First-principles data

orthorhombic CaAg(010) on top of tetragonal CdAs$_{2}$(100), lattice match 2 was studied in r²SCAN+rVV10 with HSE06 band edges (remark: this method failed a lab check: a barrier's change between two metals on one substrate), where its n-type Schottky barrier equals 0.187 eV and its p-type Schottky barrier equals 0.722 eV.